At the r²SCAN level, Zn₃CdGe₄N₈ [P1] shows a reciprocal of the direction-averaged inverse hole effective mass of 0.520 mₑ and a formation energy referenced to the Pna21 phases of ZnGeN₂ and CdGeN₂ of 17.19 meV per atom.
According to PBEsol, BaSrTlInI6 [R3] has a reciprocal of the direction-averaged inverse hole effective mass of 0.981 mₑ, a G_VRH of 2.76 GPa, a modulus of elasticity (Hill average) of 7.80 GPa, a stiffness matrix element C11 of 20.21 GPa, a stiffness matrix element C12 of 15.69 GPa and a stiffness matrix element C13 of 12.87 GPa.
At the rev-vdW-DF2 level, In₄Sb₄SeS₃ [Cm] shows a reciprocal of the direction-averaged inverse hole effective mass of 0.599 mₑ and a formation energy referenced to the Pm phases of InSbSe and InSbS of -1.388 meV per atom.
According to GAM, HgIn₂PbCl₄ [C2/m] has a reciprocal of the direction-averaged inverse hole effective mass of 0.807 mₑ.
At the HSEsol level, CsRb3Na2As2 [P3m1] (remark: doubtful) shows a reciprocal of the direction-averaged inverse hole effective mass of 0.921 mₑ.
At the MGGAC level, B₃P₂N [Cmcm] shows a reciprocal of the direction-averaged inverse hole effective mass of 0.337 mₑ.
According to r²SCAN, Na₂In₂AsP [P1̄] has a reciprocal of the direction-averaged inverse hole effective mass of 0.519 mₑ, a G_VRH of 15.95 GPa, a modulus of elasticity (Hill average) of 41.29 GPa, a formation energy referenced to the C2/m phases of NaInP and NaInAs of 0.753 meV per atom, a ν_VRH of 0.294 and a polycrystalline longitudinal sound velocity of 3.673 km/s.
According to rVV10, an isolated sheet of diphosphorus trisulfide (P₂S₃) [Pmn2₁] (1 layer) (remark: doubtful) has a reciprocal of the direction-averaged inverse hole effective mass of 1.686 mₑ.
According to HSE06, normal spinel manganese gallium oxide (remark: not the ground state) has a reciprocal of the direction-averaged inverse hole effective mass of 1.732 mₑ and a highest spin moment of any atom of 4.536 μ_B. Measurements on it find an ordered moment of 3.6 μB (spinel, for Mn, Mn2+ on tetrahedral A sites, neutron diffraction).
According to MS2, TeSO₄ [Ima2] (remark: doubtful) has a reciprocal of the direction-averaged inverse hole effective mass of 3.960 mₑ.
According to LAK, Al₃GaS₄I₄ [Cm] has a reciprocal of the direction-averaged inverse hole effective mass of 0.802 mₑ.
At the r²SCAN level, ullmannite-type IrSbS shows a reciprocal of the direction-averaged inverse hole effective mass of 0.481 mₑ.
At the r²SCAN+D4 level, Sb₂S₂Te [R3̄m] shows a reciprocal of the direction-averaged inverse hole effective mass of 0.447 mₑ.
According to r²SCAN, Rb₃KC₄O₄ [Amm2] (remark: doubtful) has a reciprocal of the direction-averaged inverse hole effective mass of 2.723 mₑ.
According to TASK, Cd₂Si₂SbPAs₂ [C2] has a reciprocal of the direction-averaged inverse hole effective mass of 0.197 mₑ.
According to HSE06, ordered CdSe₀.₂₅Te₀.₇₅ [Amm2] has a reciprocal of the direction-averaged inverse hole effective mass of 0.252 mₑ.